* Ca6ZnAl (C2/m), neutral Ca-on-Zn antisite, 32-atom cell, from the pure elements: HSE06 hybrid DFT (remark: doubtful: it includes the strain energy of another functional's geometry) ΔEf 0.8 eV
* Al3AsGa3N5 (#156), neutral Ga vacancy (site 2 of 3), 48-atom cell, from the pure elements: SevenNet-0 (machine-learned potential) ΔEf 2.1 eV
* CuIrZn6 (#25), neutral Zn vacancy (site 2 of 4), 32-atom cell, from the pure elements: PET-OMat-S (machine-learned potential) ΔEf 0.8 eV
* P2Pd4Y (#136), neutral Pd-on-P antisite defect, 28-atom cell, from the pure elements: optB88-vdW (remark: doubtful: it includes the strain energy of another functional's geometry) ΔEf 1.6 eV
* F8Ge2V (#12), neutral F vacancy (next to 1 Ge and 1 V), 33-atom cell, from the pure elements: rVV10 ΔEf 3.5 eV
* AlAs6In5 (#146), neutral Al-on-In antisite defect (site 1 of 3), 24-atom cell, from the pure elements: HSE06 hybrid DFT (remark: doubtful: it includes the strain energy of another functional's geometry) ΔEf -0.5 eV
* In2TeSe (P3m1), neutral Se vacancy (site 1 of 2), 32-atom cell, from the pure elements: r²SCAN+D3(BJ) ΔEf 3.0 eV
* Sc8P3S4 (C2/m), neutral Sc vacancy (next to 3 P and 3 S), 30-atom cell, from the pure elements: DFT (PBEsol) ΔEf 3.4 eV
* Pb2Se5Sn4Te (#156), neutral Pb-on-Se antisite defect (site 2 of 5), 36-atom cell, from the pure elements: PET-OMat-S (machine-learned potential) ΔEf 2.2 eV
* Ba3Ca (#123), neutral Ne interstitial, 32-atom cell, Ca-rich: SG4 (remark: doubtful: it includes the strain energy of another functional's geometry) ΔEf 1.0 eV
* Ga4In3Sb7 (#119), neutral Sb vacancy (site 2 of 4), 28-atom cell, from the pure elements: r2SCAN meta-GGA ΔEf 2.5 eV
* In3RuY (#221), neutral In self-interstitial, 30-atom cell, from the pure elements: PET-OMat-S (machine-learned potential) ΔEf 2.9 eV
* CuFePt (#44), neutral Fe-on-Cu antisite defect, 27-atom cell, from the pure elements: DFT (PBEsol) ΔEf 0.3 eV
* Pb8Se3Te5 (#10), neutral Se self-interstitial, 32-atom cell, from the pure elements: DFT-LDA (remark: doubtful: it includes the strain energy of another functional's geometry) ΔEf 0.9 eV
* LaRu2Sb2 (P4/nmm), neutral Ru vacancy (5-fold site), 30-atom cell, from the pure elements: r²SCAN+SOC (remark: doubtful: it includes the strain energy of another functional's geometry) ΔEf 0.1 eV
* Pd3Al (P4/mbm), neutral Al vacancy, 32-atom cell, Pd-rich: DFT (PBEsol) ΔEf 1.4 eV
* HfTiFe2Ir2Ga2 (P-4m2), neutral Ti vacancy, 32-atom cell, from the pure elements: DFT (PBEsol) ΔEf 4.5 eV
* Ba2Pd6AuB (R-3m), neutral Pd-on-Au antisite, 40-atom cell, from the pure elements: PET-OMat-S (machine-learned potential) ΔEf 0.6 eV
* Y6In2CO (Fm-3m), neutral In vacancy, 30-atom cell, from the pure elements: PET-OMAD-S (machine-learned potential) ΔEf 3.5 eV
* Ga8Se5Te3 (#6), neutral Se-on-Te antisite defect (site 2 of 3), 32-atom cell, from the pure elements: r²SCAN+D3(BJ) ΔEf -0.7 eV
* ZnAs2 (zinc diarsenide) (#98), neutral As vacancy, 24-atom cell, As-rich: SevenNet-0 (machine-learned potential) ΔEf 0.9 eV
* AlGa2Zr (#119), neutral Zr vacancy, 36-atom cell, from the pure elements: DFT-LDA (remark: doubtful: it includes the strain energy of another functional's geometry) ΔEf 3.3 eV
* Sr2AlNbO6 (strontium aluminum niobate) (#87), neutral Sr vacancy, 40-atom cell, from the pure elements: r2SCAN meta-GGA (remark: doubtful: it includes the strain energy of another functional's geometry) ΔEf 9.3 eV
* CaCl2O4, neutral O vacancy in a sheet, 28-atom cell, from the pure elements: r2SCAN meta-GGA ΔEf 0.3 eV
* SnGe7 (Imm2), neutral Ge vacancy (site 5 of 7), 32-atom cell, Ge-rich: HSE06 hybrid DFT (remark: doubtful: it includes the strain energy of another functional's geometry) ΔEf 2.2 eV
* AlNaP2S6 (#43), neutral Li interstitial, 40-atom cell, from the pure elements: HSE06 hybrid DFT (remark: doubtful: it includes the strain energy of another functional's geometry) ΔEf 0.0 eV
* C2GaInNb4 (#187), neutral C vacancy, 32-atom cell, from the pure elements: DFT (PBEsol) ΔEf 2.7 eV
* Ir2MgTa (#123), neutral Ta vacancy, 32-atom cell, from the pure elements: MACE-MPA-0 (machine-learned potential) ΔEf 2.6 eV
* In5Rh (#51), neutral In vacancy (site 1 of 4), 24-atom cell, Rh-rich: vdW-DF2 (remark: doubtful: it includes the strain energy of another functional's geometry) ΔEf -0.5 eV
* Pt2Ru3W3 (#47), neutral Ru-on-W antisite defect (next to 4 Pt, 4 Ru and 4 W), 32-atom cell, from the pure elements: HSE06 hybrid DFT (remark: doubtful: it includes the strain energy of another functional's geometry) ΔEf -0.1 eV
* Hf2GaC (R-3m), neutral C vacancy, 28-atom cell, from the pure elements: PET-OMat-S (machine-learned potential) ΔEf 3.2 eV
* NaAg3S2 (Fd-3m), neutral Ag-on-Na antisite, 24-atom cell, from the pure elements: DFT (PBEsol) ΔEf 2.1 eV